Ga5AlAs5Sb (space group Pm), Zn substituting for Al, 1 in 4; DFT-HSE06; calculated largest eigenvalue gap in the neighborhood of the Fermi level 0.907 eV; calculated occupied-unoccupied gap 0.000 eV